First-principles data

Formula	Symmetry	Case	Method	Remark	Result
Si2CN4	Aea2	Ca on Si's site	r2SCAN	this charge state isn't settled	closest calcium–nitrogen distance, charge state +4 2.43 angstrom; Ca dopant offset from the lattice site at q = +4 3.60 angstrom; closest calcium–nitrogen distance, charge state +1 2.33 angstrom; Ca dopant offset from the lattice site at q = +1 1.86 angstrom; closest calcium–nitrogen distance, charge state -1 2.22 angstrom; Ca dopant offset from the lattice site at q = -1 0.78 angstrom
ScAl7N8	Cm, no. 8	point defect Ca_Sc, ordered alloy	HSE06	-	closest calcium–nitrogen distance, charge state +2 2.20 angstrom; Ca dopant offset from the lattice site at q = +2 0.12 angstrom; closest calcium–nitrogen distance, charge state +1 2.18 angstrom; Ca dopant offset from the lattice site at q = +1 0.12 angstrom; closest calcium–nitrogen distance, charge state 0 2.16 angstrom; Ca dopant offset from the lattice site at q = 0 0.11 angstrom